First-principles data

When hexagonal AuCaAs (#187) is calculated with r2SCAN, the density of states within about 0.2 eV of the Fermi energy is 0.235 states/eV per atom and the mean Fermi velocity ⟨v$_{F}$⟩ is 4.455 10⁵ m/s. We ran r2SCAN on Nb3Si5As (C2) and found that its density of states within about 0.2 eV of the Fermi energy is 0.282 states/eV per atom.